r²SCAN+rVV10 gives Rb$_2$TlBaBr$_5$ (No. 36) a calculated minimum direct band gap of 3.31 eV and a calculated fundamental gap including spin–orbit effects of 3.12 eV. HSE06 gives FeZrTe (No. 216) a calculated minimum direct band gap of 2.54 eV, a calculated fundamental gap including spin–orbit effects of 1.77 eV and a calculated spin-orbit-corrected direct band-gap energy of 2.51 eV. HSE06 gives SrLaMnFeO6 (Cm) a calculated minimum direct band gap of 3.15 eV. HSE06 predicts that CuFeCl$_5$ (No. 2) has a calculated minimum direct band gap of 2.55 eV. r2SCAN gives BaCuInS$_3$ (No. 63) a calculated minimum direct band gap of 0.69 eV. r²SCAN+rVV10 predicts that Eu2SeBr2 (P-3m1) has a calculated minimum direct band gap of 0.33 eV. r2SCAN gives Sr$_2$VO$_3$(PO$_4$) (No. 8) a calculated minimum direct band gap of 3.76 eV. HSE06 gives MnRh$_2$Te$_4$ (No. 227) a calculated minimum direct band gap of 1.18 eV. GW (G0W0 from r²SCAN) predicts that SrCaZnP$_2$ (No. 36) has a calculated minimum direct band gap of 2.08 eV, a Z$_{VBM}$ of 0.76, a Z(CBM) of 0.79, a calculated fundamental gap including spin–orbit effects of 1.86 eV and a calculated spin-orbit-corrected direct band-gap energy of 2.08 eV. HSE06 gives RbFe2AuBr8 (P-1) a calculated minimum direct band gap of 2.34 eV and a calculated fundamental gap including spin–orbit effects of 2.23 eV. HSE06 predicts that TlTeS3 (C2/m) has a calculated minimum direct band gap of 1.38 eV, a calculated fundamental gap including spin–orbit effects of 0.83 eV and a calculated spin-orbit-corrected direct band-gap energy of 1.25 eV. HSE06 predicts that CuC$_8$H$_{16}$S$_4$Br (No. 79) has a calculated minimum direct band gap of 3.99 eV and a calculated fundamental gap including spin–orbit effects of 3.88 eV. HSE06 predicts that NaOH (No. 57) has a calculated minimum direct band gap of 5.38 eV and a calculated fundamental gap including spin–orbit effects of 5.38 eV. r²SCAN+rVV10 predicts that HgGa$_2$TeSe$_3$ (No. 1) has a calculated minimum direct band gap of 1.23 eV and a calculated fundamental gap including spin–orbit effects of 1.11 eV. HSE06 gives CuIn$_2$AsS$_2$ (No. 119) a calculated minimum direct band gap of 0.64 eV, a calculated fundamental gap including spin–orbit effects of 0.63 eV and a calculated spin-orbit-corrected direct band-gap energy of 0.63 eV. HSE06 predicts that K2Li2SrF7 (C2/m) has a calculated minimum direct band gap of 0.60 eV. HSE06 predicts that Ca$_2$Bi$_{10}$O$_{17}$ (No. 8) has a calculated minimum direct band gap of 2.14 eV, a calculated fundamental gap including spin–orbit effects of 2.09 eV and a calculated spin-orbit-corrected direct band-gap energy of 2.11 eV. HSE06 gives C$_3$H$_{10}$Cl$_2$N$_2$Pd (No. 57) a calculated minimum direct band gap of 3.28 eV and a calculated fundamental gap including spin–orbit effects of 3.26 eV. GW (G0W0 from r²SCAN) predicts that TiSnO4 (Cmmm) has a calculated minimum direct band gap of 3.67 eV, a Z$_{VBM}$ of 0.74, a Z(CBM) of 0.76, a calculated fundamental gap including spin–orbit effects of 3.67 eV and a calculated spin-orbit-corrected direct band-gap energy of 3.67 eV. HSE06 gives Y2CoRuO6 (P21/c) a calculated minimum direct band gap of 1.94 eV. HSE06 predicts that Sr$_2$SnSe$_3$ (No. 164) has a calculated minimum direct band gap of 1.92 eV, a calculated fundamental gap including spin–orbit effects of 1.86 eV and a calculated spin-orbit-corrected direct band-gap energy of 1.86 eV. HSE06 predicts that C12H13N3O2S (P-1) has a calculated minimum direct band gap of 4.03 eV and a calculated fundamental gap including spin–orbit effects of 3.76 eV. HSE06 gives C3H10N9NaO5 (Pc) a calculated minimum direct band gap of 4.18 eV and a calculated fundamental gap including spin–orbit effects of 4.07 eV. HSE06 gives SrCdSbH (No. 156) a calculated minimum direct band gap of 1.92 eV, a calculated fundamental gap including spin–orbit effects of 1.50 eV and a calculated spin-orbit-corrected direct band-gap energy of 1.71 eV.